Simulation summary

crystal & space group & system & method & remark & result & measured \\
\hline
θ-CuAl$_2$ & I4/mcm, No. 140 & - & RPA@PBEsol//rev-vdW-DF2 & not checked against measurements & formation energy from the elements -0.1 eV/atom & formation enthalpy -40.2 kJ/mol (θ) \\
B-doped Ge (Fd-3m, 8.1×10²⁰ cm⁻³, 1.85 at.% substitutional B) & - & neutral dopants on a regular lattice, r2SCAN cell of the dopant-free crystal, SOC off, L valley used for the CBM & LAK on r2SCAN geometries & not checked against measurements & VBM position above E$_F$ 0.351 eV; conduction band minimum relative to the Fermi level 1.067 eV & - \\
SiCl$_3$CH$_3$* dissociation into CH$_3$* and SiCl$_3$* on the Ni/Si-terminated NiSi(111) surface & - & - & harmonic transition-state theory on r2SCAN+rVV10//rev-vdW-DF2 & the same calculation in rev-vdW-DF2 missed its lab check on barriers; only an estimate, as no saddle converged & log10 of the rate constant of the forward reaction in s⁻¹ at 200 °C -0.6; log10 of the rate constant of the forward reaction in s⁻¹ at 300 °C 1.4; log10 of the rate constant of the forward reaction in s⁻¹ at 400 °C 2.9; log10 k$_b$ (s⁻¹ per site, unit coverages) at 300 °C -10.2; log10 of the reactive sticking coefficient at 300 °C -10.9 & - \\
OH-terminated amorphous HfO$_2$ (6.7 OH nm⁻²) & - & reaction O-H* + Hf(NMe2)4 → O-Hf(NMe2)3* + HNMe2 (Hf(NMe2)4 = tetrakis(dimethylamido)hafnium) at a full inhibitor layer of methanethiol (bound by MeSH + OH* → CH3S* + H2O; 3.3 per nm²), less one molecule per cell,, A = 1.19 nm² per cell & HSE06-D3(BJ)//r2SCAN+rVV10 & not checked against measurements; one patch of a glass that a learned potential made & transition-state energy relative to the separated reactants -1.42 eV; E$_a$ from the adsorbed state 0.08 eV; transition-state destabilization by the inhibitor (positive if raised), inhibited minus uninhibited surface at their respective best sites 0.63 eV; energy of the adsorbed products relative to the separated reactants -1.98 eV; reaction energy from the separated reactants to the separated products -1.97 eV & - \\
OH-terminated amorphous Al$_2$O$_3$ (7.2 OH nm⁻²) & - & reaction SiMe3(NMe2) → SiMe3* + NMe2* (SiMe3(NMe2) = (dimethylamino)trimethylsilane), A = 1.11 nm² per cell & HSE06-D3(BJ)//r2SCAN+rVV10 & r2SCAN+rVV10 missed its lab check on barriers; one patch of a glass that a learned potential made; the slab has a lower form & E$_a$ from the adsorbed state 1.39 eV; transition-state energy relative to the separated reactants 0.24 eV & - \\
a-HfSiO$_4$ & - & reaction Si-O + H2O → Si-OH + H-O of one molecule with one Si-O bond, before the reactant molecule is introduced, at a 1.62 Å bond chosen as representative, target Si bound to 4 O, leaving-group O shared by 2 Si with a bridging angle of 140° & r2SCAN+rVV10 & a learned potential made the glass & Bader charge on Si at the site of attack 3.26 e; Bader charge on the leaving O atom -1.64 e & - \\
the aqueous cleavage of the Ge-Ge bond of Ge(GeH3)F2-GeH3 (a cluster model of germanium) by water & - & 3 further explicit waters, in pure water, direct path with no adduct & ωB97M-V/C-PCM//B3LYP-D4 & this method missed its lab check & G$_{rel}$ of the reactant complex (RC) at 25 °C, with the infinitely separated reactants set to zero 33.1 kJ/mol; Gibbs free energy of TS1 (Ge–O formation, Ge–Ge cleavage and H transfer) relative to the separated reactants at 25 °C 152.3 kJ/mol; Gibbs energy with respect to the infinitely separated reactants of the intermediate with the bond cleaved and a new group attached to the centre at 25 °C 144.4 kJ/mol; ΔG(separated reactants → product complex) at 25 °C 16.7 kJ/mol & - \\
V_O + Cl near the interface of a-HfO$_2$ on a-In$_2$O$_3$ & - & within non-crystalline HfO$_2$, 1.0 Å from interface no. 1 & DFT-HSE06 & one site in one model; shallow levels aren't counted; includes a wider rearrangement of the stack & preferred charge state for a Fermi level at the valence band top of amorphous In$_2$O$_3$ 3 e; charge state of lowest formation energy at the conduction band minimum of amorphous In$_2$O$_3$ 1 e & - \\
HfZrO$_4$ & P2$_1$, No. 4 & substitutional B on the Zr site (B$_{\mathrm{Zr}}$), atomically ordered alloy, each species in equilibrium with its pure elemental phase & r2SCAN with HSE06 band edges & not checked against measurements & formation energy for E$_F$ in the middle of the band gap 5.58 eV; equilibrium charge state for a mid-gap Fermi level -1 e & - \\
amorphous SiO$_2$ with a methylated surface, used as a model of SiOCH, having 2.8 Si-CH$_3$ and 1.4 OH per square nanometer & - & reaction O-H* + TiBr4 → O-TiBr3* + HBr, A = 1.45 nm² per cell & ωB97M-V//r2SCAN+rVV10 & r2SCAN+rVV10 missed its lab check on barriers; one patch of a glass that a learned potential made; the slab may have a lower form & E$_a$ from the adsorbed state 0.67 eV; transition-state energy relative to the separated reactants 0.05 eV & - \\
otherwise H-covered Si(001)-(2×1) with SB steps (rebonded) & - & reaction SiH4(g) → SiH3* + H* (dissociative adsorption) at the two atoms of the upper terrace's last dimer (bare Si and bare Si), A = 4.73 nm² per surface cell & HSE06-D3(BJ)//r2SCAN+rVV10 with a ωB97M-V cluster correction & r2SCAN+rVV10 missed its lab check on barriers & activation barrier from the adsorbed state 0.30 eV; transition-state energy relative to the separated reactants -0.01 eV; barrier for the reverse reaction 2.33 eV; ΔE‡_overall, largest rise from any state to a subsequent one 0.30 eV & - \\
low-density a-InGaZnO$_4$ (ρ = 4.75 g/cm³) & - & O atom (bonded to 1 In, 1 Ga and 1 Zn; 3.22 Å from the defect) at an O vacancy holding two H (charge 0; as two H on metals; the missing O was bonded to 2 In and 1 Ga; nearest metals Ga at 1.7 Å, In at 2.0 Å, In at 2.4 Å, Ga at 3.3 Å and Zn at 3.8 Å) & LAK on r2SCAN geometries & such values missed their lab check; a learned potential made the glass & nuclear quadrupole coupling constant C_Q of ¹⁷O 4.35 MHz & - \\
5-layer stack of WS2 in AbA BcB AbA BcB CaC stacking & - & bottom-up stacking notation, uppercase anions & r2SCAN+rVV10 & - & a (constrained to the monolayer lattice constant a$_{ML}$) 3.173 Å; change in electrostatic potential from the bottom vacuum to the top vacuum -108.2 mV; 2D polarization P$_z$ (+z upward, normal to the layers) -0.958 pC/m & - \\
wurtzite GaN & - & Pt interstitial defect (Pt$_{\mathrm{i}}$) & G0W0 from r2SCAN + r2SCAN relaxation energies & a lower state may be missing; spin-orbit coupling matters here, and is left out; less sure for a partly filled d or f shell; the host's gap may be too narrow; not converged with the cell's size; not checked against measurements & (+1/+2) thermodynamic transition level above the valence band edge 0.79 eV; (0/+1) thermodynamic transition level above the valence band edge 1.54 eV & - \\
gas-phase reaction WCl5 + SiH3NHSiH3 → W(N(SiH3)2)Cl4 + HCl & - & second reactant: a molecular model of an imide bridge; surface modeled: silicon nitride & transition-state theory with Eckart tunneling on ωB97M-V//ωB97X-D3(BJ) (ωB97X-V for some structures) & not checked against measurements; strong spin-orbit coupling is left out & log10 of the per-collision reaction probability at 100 °C in the high-pressure limit -10.0; log10 of the per-collision reaction probability at 200 °C in the high-pressure limit -9.2; log10 of the per-collision reaction probability at 300 °C in the high-pressure limit -8.6; log10 of the per-collision reaction probability at 400 °C in the high-pressure limit -8.2 & - \\
Si–O bond cleavage in Si(OSiH$_3$)$_2$Cl-OSiH$_3$ (a cluster model of SiO$_2$) by HF together with H$_3$O⁺ in aqueous solution & - & 3 more waters included explicitly, 1 mol dm⁻³ etchant with its components already associated, proceeds associatively & ωB97M-V/C-PCM//B3LYP-D4 & this method missed its lab check & G$_{rel}$ of the reactant complex (RC) at 25 °C, with the infinitely separated reactants set to zero 51.8 kJ/mol; Gibbs free energy difference ΔG at 25 °C of transition state 1 (Si-F formation accompanied by H transfer) with respect to the sum of the isolated reactants 86.0 kJ/mol; Gibbs free energy at 25 °C of adduct intermediate Int1 referenced to the infinitely separated reactants 72.3 kJ/mol; Gibbs free energy change from the separated reactants to the second intermediate, an adduct, at 25 °C 59.9 kJ/mol; ΔG(separated reactants → product complex) at 25 °C 30.0 kJ/mol & - \\
one Li atom on free-standing graphene with a four-atom vacancy (one C plus its three nearest neighbours removed) whose 6 rim atoms each carry one H & - & adatom at its binding site & r2SCAN+rVV10 & - & Q$_B$(Li) 0.90 e; Hirshfeld-partitioned spin magnetization on Li 0.00 μ_B; total spin magnetic moment 1 μ_B; closest Li–C distance 2.17 Å & - \\
isolated Y⁰–Rh⁰ atom pair & - & lowest-energy spin-unrestricted solution found & scalar-relativistic MP2 & unlike r2SCAN's & twice the total spin projection (2S_z) at 0.5 Å 0.00; twice the total spin projection (2S_z) at 0.7 Å 0.00 & - \\
interstitial F in amorphous In-Ga-Zn-O with an In:Ga:Zn atomic ratio of 1:1:2 & - & E$_F$ = E$_{CBM}$, μ = ½E(F$_2$) & DD-PBE0 & a learned potential made the glass; not checked against measurements & standard deviation of the formation energy over sites, charge state -1 0.35 eV & - \\
gaseous GaFCl2 & - & name: dichlorofluorogallium & r2SCAN-D4//ωB97X-D3(BJ) & not checked against measurements & adiabatic ionization energy (AIE) 11.45 eV; vertical first electron affinity 0.58 eV; EA (adiabatic) 1.99 eV; vertical detachment energy (VDE) of the anion 3.26 eV & - \\
free-standing (001) slab of tetragonal (P42/nmc) ZrO$_2$ with 6 cation layers & - & indices for (a, b, c) = (3.6, 3.6, 5.2) Å, 1 HF(ads) per 26 Å² on each side & one-shot HSE06 on r2SCAN+rVV10 orbitals and geometries & not checked against measurements; the film left that phase as it relaxed, and what it became depends on the search & surface excess energy per unit area relative to the parent crystal and gaseous HF at 0 K, averaged over both sides -0.065 J m-2; total energy referenced to the bulk monoclinic (P21/c) crystal and isolated HF molecules at T = 0 K 79.1 meV per cation; E$_{ads}$ per HF on the clean slab (negative if exothermic) -2.152 eV & - \\
Zr$_5$Te$_4$ & I4/m, No. 87 & r2SCAN-optimized geometry & r2SCAN + SOC & - & v$_F$ (Fermi-surface average) 3.08 ×10⁵ m/s & - \\
layered hexagonal Al$_{0.75}$Sc$_{0.25}$N, held flat, with Zr substituted on 12.5% of cation sites and 4.17% of cation sites left vacant for charge compensation & - & no applied stress, one SQS realization with cell contents Al$_{28}$Sc$_{12}$Zr$_6$N$_{48}$ & DFT-PBEsol & not checked against measurements & unit-cell parameter a 3.462 Å; lattice constant c 4.341 Å & - \\
H-precovered 4H-SiC(000-1) surface with bilayer steps, bare only where the reaction needs open sites & - & reaction SiF4(g) → SiF3* + F* (dissociative adsorption; SiF3 goes to the C atom and F to the Si atom) at an atom of a step's edge and a top atom bonded to it (bare Si and bare C), A = 2.62 nm² per surface cell & r2SCAN+rVV10 & not checked against measurements & reaction energy from separated reactants to product -3.53 eV & - \\
HfO$_2$:Sr (Pca2₁, 3.12% cation-site substitution, 1.56% of O sites vacant for charge balance) & - & in-plane cell vectors of the polar phase's (111) plane scaled by +1% biaxial strain, own orientation of lowest energy, one special quasi-random Hf$_{31}$SrO$_{63}$ cell & DFT-PBEsol & not checked against measurements & shortest pseudocubic lattice parameter 5.044 Å; intermediate-length cell edge in the pseudocubic setting 5.081 Å; longest pseudocubic lattice parameter 5.262 Å & - \\
L12 Al$_3$Sc & Pm-3m, No. 221 & substitutional Be on the Sc site (Be$_{\mathrm{Sc}}$) & DFT-PBEsol & not checked against measurements & P$_{min}$, lowest principal value of the elastic dipole tensor P$_{ij}$ (P > 0 for expansion) -2.6 eV; intermediate principal elastic dipole component (sign convention: positive = expansive) -2.6 eV; largest eigenvalue of the defect force-dipole tensor (positive when the defect expands the lattice) -1.7 eV & - \\
In-Ga-Zn oxide (amorphous, 2:1:1 metal atomic ratio) & - & In atom (with a share of the trapped electrons; neighbours O at 2.13, 2.28, 2.32 and 2.37 Å; nearest metal Ga at 2.81 Å; 1.89 Å from the defect) at an O vacancy (charge 0; the missing O was bonded to 2 In and 1 Ga; nearest metals Ga at 1.6 Å, In at 1.9 Å, In at 2.6 Å, Zn at 2.7 Å and Zn at 2.9 Å) & DFT-r2SCAN & not checked against measurements; a learned potential made the glass; with the core hole its sign may differ & initial-state In 1s core-level binding energy shift relative to the In average in the defect-free film 0.50 eV; initial-state contribution to the In 1s binding energy shift, referenced to the same atom with no defect present 0.22 eV & - \\
anatase TiO$_2$ & I4$_1$/amd, No. 141 & substitutional Rh on the Ti site (Rh$_{\mathrm{Ti}}$) & DFT-r2SCAN & the spin is unsure & unpaired electron count at charge +3 2; unpaired electron count at charge +2 3; unpaired electron count at charge +1 2; unpaired electron count at charge 0 1; unpaired electron count at charge -1 0.0; local magnetic moment on the Rh atom in charge state +3, within its PAW sphere 0.89 μ_B & - \\
interstitial oxygen in amorphous indium gallium oxide (In:Ga = 1:1) & - & peroxide-type site, coordination in charge state 0: O_a (Ga 1.91 Å, In 2.34 Å), O_b (In 2.13 Å, In 2.28 Å), Fermi level: CBM, reference: ½O$_2$ & DD-PBE0 & a learned potential made the glass; not checked against measurements, and a related check on crystals missed; a single hole may be bound too weakly; one site in one model; includes a lasting rearrangement of the glass & ΔE$_f$ (charge -1) -0.35 eV & - \\
rocksalt-structured CaO & - & stress-free, space group Fm-3m, pseudocubic axes a ≤ b ≤ c & r2SCAN+rVV10 & not checked against measurements; from finite fields, so perhaps 2-3% low & ion-clamped dielectric constant in the a direction 3.51; high-frequency dielectric constant along b 3.51; optical permittivity ε$_∞$ along c 3.51 & - \\
(Ga, V) co-doped rutile TiO$_2$ with 1 Ga and 1 V on Ti sites in 8 formula units & - & minimum-energy configuration among those tried, relaxed to σ = 0, SG P1, ideal rutile axes a ≤ b, one domain, 0 K, constant strain & DFT-PBEsol & the same calculation in r2SCAN+rVV10 missed its lab check; the cell is polar, so this may be a frozen ferroelectric's response; undoped rutile TiO2 comes out much too soft & minimum eigenvalue of the total (electronic + ionic) dielectric tensor 52.1; intermediate principal static relative permittivity 62.3; maximum principal static relative permittivity 81.8 & - \\
amorphous In-Ga-O with In:Ga = 1:2 & - & O atom (bonded to 1 In and 2 Ga; 2.43 Å from the defect) at interstitial H (charge -1; as a hydroxyl; nearest metals Ga at 2.3 Å, Ga at 2.5 Å, In at 2.7 Å, Ga at 2.9 Å and In at 3.1 Å) & DFT-r2SCAN & not checked against measurements; a learned potential made the glass; metals trap two of the electrons, and in HSE06 such forms are almost never as stable as charge +1; without the cell's charged background, about 0.2 eV higher per unit of positive charge; with the core hole its sign may differ & initial-state O 1s core-level binding energy shift relative to the O average in the defect-free film -0.82 eV; initial-state contribution to the O 1s binding energy shift, referenced to the same atom with no defect present -0.04 eV & - \\